DFT results

Compound & Symmetry & Case & Method & Remark & Result \\
\hline
gas-phase dissociation GeHMeCl → GeHMe + Cl & - & - & r2SCAN-D4//ωB97X-D3(BJ) & not checked against measurements & bond strength (BDE, 0 K) 3.33 eV \\
tetragonal (P42/nmc) HfO2 with Mg on 3.12% of the cation sites and compensating vacancies on 1.56% of the O sites & - & clamped to the polar phase's (111) plane at 0% biaxial strain, in its own lowest orientation, one quasi-random Hf31MgO63 cell & LDA & not checked against measurements; the tetragonal cell is distorted, and is tetragonal only on average & shortest pseudocubic lattice parameter 5.001 Å; intermediate pseudo-cubic cell parameter 5.044 Å; largest pseudocubic lattice parameter 5.095 Å \\
Si at the Σ13 (320)[001] STGB in fcc Cu & - & solute replacing Cu at 2.5 Å from the GB plane, coverage of 1 atom per 0.69 nm² & r2SCAN & this method missed its lab check & segregation energy ΔE_seg from a bulk Cu substitutional site (negative if bound) -0.06 eV \\
cubic BAs & F-43m & P on B's site & G0W0@r2SCAN + r2SCAN relaxation energies & not converged with the cell's size; not checked against measurements & transition level ε(+/2+) measured from the VBM 1.00 eV; transition level ε(0/+) measured from the VBM 1.57 eV \\
reconstructed hydroxylated hexagonal La2O3(0001) with OH groups after adsorption of 3.3 HF/nm² & - & removal of one surface atom as LaF3(g), simulation cell with a 1.20 nm² cross-section parallel to the surface & RPBE//r2SCAN+rVV10 & not checked against measurements; a rebuilt layer, which a real surface needn't reach; an upper bound & E_removal (easiest site found, any ligands from the surface) 3.55 eV \\
SiF2I2(ads) → SiFI2(ads) + F(ads) on Si-terminated tetragonal MoSi2(112) & - & - & optB88-vdW//rev-vdW-DF2 & not checked against measurements & reaction energy relative to isolated adsorbed species, without coadsorbate interactions -1.22 eV \\
Mn adatom on freestanding perfect graphene, biaxially stretched by 6% & - & - & HSE06+rVV10 on r2SCAN+rVV10 geometries & not checked against measurements; assumes that the spin changes freely & through-sheet diffusion barrier from where the atom lands 3.45 eV \\
CsCl-type NiAl(110) / 4 atomic planes of hcp Ru(0001) / CsCl-type NiAl(110) junction & - & bottom-up layer order, 7:13:7 surface-cell ratio, up to 1.4% applied strain, close-packed rows parallel & r2SCAN + Landauer transport & this method missed its lab check on sharp joins of pure metals; an idealized interface & RA 1.44 fΩ m²; mean electron reflection probability 59.7 %; conductance per area from the Landauer formula 0.4147 ×10¹⁵ S/m² \\
the gas-phase dissociation Mo(CO)(NH3) → Mo(NH3) + CO & - & - & B2GP-PLYP-D3(BJ)//ωB97X-D3(BJ) & not checked against measurements; a ground state's spin is unsure & bond strength (BDE, 0 K) 1.34 eV \\
silver (Ag) & Fm-3m, cubic & unsupported (110) film with a thickness of 0.73 nm, made, 5-layer slab at 300 K, current in the [001] direction & PBEsol + non-self-consistent spin-orbit coupling on rescaled r2SCAN geometries & not checked against measurements & ballistic-limit G/W 7.51 G₀/nm; G_ballistic/A 0.813 ×10¹⁵ S/m²; ballistic conductance per unit area relative to bulk 0.934; CRTA conductivity divided by the bulk value at identical τ 0.786 \\
gas-phase reaction BBr3 → BBr2 + Br & - & - & r2SCAN-D4//PBE0-D3(BJ) & not checked against measurements & bond dissociation enthalpy at 298 K 397.9 kJ/mol \\
O vacancy in an Mo(110)-electrode stack of (010) m-HfO2 holding 5.6 more O per nm² & - & mixed Hf/Mo site (2 Hf, 1 Mo), 1.9 Å from the electrode's outermost plane at interface 1, 9.4×10¹³ cm⁻² & r2SCAN & one site in one model; only its sign was checked against measurements & ΔΦB,n (> 0 when the effective work function increases) -0.06 eV \\
a Si dangling bond (backed by three O) near the interface of SiO2 on Si(111) & - & 4.8 Å into the amorphous SiO2 from interface 2, total charge 0, reaction: Si• + H2 → Si-H + H & HSE06 & one path at one site in one model; this method missed its lab check & EIS relative to neutral DB + H2(g) 0.18 eV; ΔETS vs. DB⁰ + H2(g) 0.54 eV; final-state energy relative to the isolated neutral dangling bond and gas-phase H2 0.31 eV; ΔE_rxn (separated reactants → separated products) 0.26 eV \\
ruthenium (Ru) & Fm-3m, cubic & Zr substituting for Ru at an intrinsic stacking fault (ISF) on (111) & r2SCAN (VASP) & not checked against measurements & segregation energy at the site closest to the fault plane (negative = bound) 0.487 eV; ΔE_seg (most favorable site near the fault, negative = segregation favored) -0.086 eV \\
Cl substituting for Ni at the metastable form of the coincidence interface of NiAl(110) with N-terminated wurtzite AlN(000-1) & - & one solute atom per 0.93 nm², matched at 8:11 surface cells, rotated by 12.4°, AlN strained by 3.7% and -2.7% & r2SCAN & this method missed its lab check; an idealized interface, with no sites tried inside the AlN; the clean interface may be only metastable; the conductor would break within itself first; the fracture surfaces are metastable & ΔW_sep per solute atom (Rice-Wang), solute on the NiAl fracture surface, negative for embrittlement -2.98 eV; change in Griffith work of interfacial separation due to the solute, per unit area, solute on the NiAl free surface after cleavage -0.51 J m-2 \\
hexagonal RuZrAs & - & crystal structure from r2SCAN & HSE06 + Boltzmann transport with a constant mean free path & the same calculation in r2SCAN missed its lab check; so anisotropic that a polycrystal's value can lie far from the mean & apparent carrier concentration from the magnitude of the mean Hall coefficient at 295 K 1.04 ×10²² cm⁻³; μH(295 K) per nm of mean free path 3.17 cm2/V·s \\